Simulation summary

| Crystal | Symmetry | System | Method | Remark | Principal ⁶⁹Ga hyperfine value (smallest in size) [MHz] | Principal ⁶⁹Ga hyperfine value (middle in size) [MHz] | Principal ⁶⁹Ga hyperfine value (largest in size) [MHz] |
|---|---|---|---|---|---|---|---|
| wurtzite GaN | - | Si–Mn defect pair (Si_Ga–Mn_Ga), charge 0, spin 5/2, about Cs symmetry, nucleus: Ga with 4 N at 1.91 to 1.96 Å, 3.18 Å from the atom with the most spin | DFT-HSE06 | the isotropic part lacks core polarization | 7.24 | 8.04 | 9.52 |
| β-Ga2O3 | C2/m | Li on Ga's site next to N on O's site, charge +1, spin 1, on the Ga site with 4 O at a mean 1.84 Å and the O site with 3 Ga at a mean 1.91 Å, about C1 symmetry, nucleus: Ga with 4 O at 1.83 to 1.85 Å, 3.99 Å from the atom with the most spin | DFT-HSE06 | the isotropic part lacks core polarization | 4.13 | 4.55 | 6.43 |